[r2SCAN with HSE06 band edges] HZO (space group P-1, no. 2), Mn interstitial, ordered alloy, under the most favorable growth conditions for the defect, Δμ_Mn = 0 eV relative to the elemental phase (remark: a lower state may be missing; not checked against measurements): formation energy (charge +3, Fermi level at VBM) = -6.93 eV, formation energy (charge +2, Fermi level at VBM) = -4.71 eV, formation energy (charge +1, Fermi level at VBM) = -0.79 eV, formation energy (charge 0, Fermi level at VBM) = 3.66 eV, formation energy (charge -1, Fermi level at VBM) = 8.29 eV, formation energy (charge -2, Fermi level at VBM) = 13.39 eV
[r2SCAN+rVV10 with HSE06 band edges] Al2SbAs (space group P-4m2), O on Sb's site, an ordered alloy, in the growth that favours it most, with chemical potentials relative to the elements of -5.61 eV for O and -0.48 eV for Sb (remark: not checked against measurements): formation energy (charge +1, Fermi level at VBM) = 2.38 eV, formation energy (charge 0, Fermi level at VBM) = 3.04 eV, formation energy (charge -1, Fermi level at VBM) = 3.41 eV, formation energy (EF = Eg/2) = 2.75 eV